Calculated properties

HSE run on wurtzite GaN (P63mc), Ni on Ga's site, charge 0, spin 3/2, about C3v symmetry, nucleus: Ga with 4 N at 1.94 to 1.96 Å, 3.17 Å from the atom with the most spin, mean of 3 alike, the higher in isotropic coupling's size of 2 such finished: e²qQ/h for ⁶⁹Ga = 3.25 MHz, electric field gradient asymmetry parameter = 0.26, local spin population from Voronoi analysis = 0.005 electrons, net s-electron spin within the atom's projector augmented-wave sphere = -0.001 electrons, p-orbital spin population in the atom's PAW sphere = 0.002 electrons, d contribution to the site's PAW-sphere spin magnetisation = 0.003 electrons